First-principles data

Calculations on Cd on the Ag site (next to 6 Ag and 6 Co) in Co5Ag2Cu in P3m1 (12.5% Cd doping) with TM yield a DOS near EF (about ±0.4 eV) of 0.769 states/eV per atom, a spin polarisation in the vicinity of the Fermi level of -57.39 %, a net spin magnetisation per cell of 33.41 Bohr magnetons and a largest single-site spin moment (m_max) of 1.777 Bohr magnetons.
Calculations on P on the As site in Hf2Ni9As in P4/mmm (site fraction 1/4) with r²SCAN yield a substitutional energy of -0.34 eV.
With SOGGA11-X, we obtain for Cd2Zn4S3Se3 in Cm a 50th-percentile optical transition energy of 8.720 eV.
Calculations on the (001) surface of ScTi5Co6 in Immm (6.3 Å film) with GGA-PBEsol yield a largest single-site spin moment (m_max) of 0.000 Bohr magnetons.
With DD-r²SCANH, we obtain for In on the Si site (site 6 of 8) in GeSi11 in Fmm2 (site fraction 1/33) (remark: doubtful) a net spin magnetisation per cell of 0.000 Bohr magnetons and a largest single-site spin moment (m_max) of 0.000 Bohr magnetons.
Calculations on C on the N site in LaZrN2 in R-3m (site fraction 1/14) with PET-OMat-S (machine-learned potential) yield a substitutional energy of 2.53 eV.
With LDA, we obtain for the (101) Ti3Sb surface in I4/mcm (film thickness 7.0 Å) a WF of 3.41 eV.
With GGA-PBEsol, we obtain for K2NaLiAg4I8 in P222 a threshold energy for strong absorption (10 per micrometer) of 2.877 eV, a reflectivity at 589 nm of 17.69 %, a real refractive index (589 nm) of 2.452, a k (589 nm) of 0.003, a real refractive index (193 nm) of 2.027 and a k (193 nm) of 1.411.
With r²SCAN, we obtain for TlHfS2Cl in P21/m a ΔEf of -1.57 eV per atom.
Calculations on PtCoRh3Ni3 in Pmm2 with SevenNet-0 (machine-learned potential) yield an energy relative to the composition-weighted average of PtCo4Ni3 and PtRh4Ni3 in their Pmm2 forms of -8.149 meV/atom.
Calculations on Hg on the In site in In2Te3 in I4_1md (site fraction 1/12) with HSE yield a calculated max. energy gap near EF of 1.719 eV and a calculated highest occupied to lowest unoccupied eigenvalue gap of 0.000 eV. When undoped In2Te3 (α, F-43m) is measured, the band gap is 1.03 eV (300 K, indirect, optical).
With EAM (force field), we obtain for Fe2Pt5Ni3 in P4/mmm a frequency of the lowest Γ-point optical mode (negative values denote imaginary frequencies) of 41.50 cm⁻¹.
With SOGGA, we obtain for a neutral N interstitial in NiSbAs in Pmn21 (24-atom cell, from the pure elements) (remark: doubtful: it includes the strain energy of another functional's geometry) a defect formation enthalpy ΔHf of 1.93 eV.
Calculations on TiCoAl in P63/mmc with v2-sregTM (remark: doubtful: the average over energy may be far from the value at the Fermi level itself, and can even change the other way) yield a DOS near EF (about ±0.4 eV) of 0.373 states/eV per atom.
With HSE, we obtain for Er on the W site in scheelite-type BaWO4 in I4_1/a (site fraction 1/4) (remark: doubtful) a calculated max. energy gap near EF of 2.528 eV.
With HSE, we obtain for the (100) surface of Sr2Ca2Bi2S in I4/mmm (12.9 Å film) (remark: doubtful: it includes the strain energy of another functional's geometry) a surface energy σ of 0.60 J/m2.